Simulation summary

vanadium chromium boride (VCrB₂) (#38); HSE06; volume 8 Å^3/atom